DFT results

| crystal | case | method | remark | min. d(Sb–Sb), intracluster [Å] | minimum distance to surface F atoms [Å] | net atomic charge summed over the cluster, Bader method [e] | cluster net spin magnetic moment from Hirshfeld analysis [μB] | E_adh (vs. isolated cluster at its as-adsorbed geometry, positive if bound) [eV] |
|---|---|---|---|---|---|---|---|---|
| a 3-atom Sb cluster on TiN(111), with a full layer of F in the places of the next N | lowest flat-lying form | r²SCAN+rVV10 | an idealized termination | 2.70 | 3.42 | 0.09 | 0.9 | 0.43 |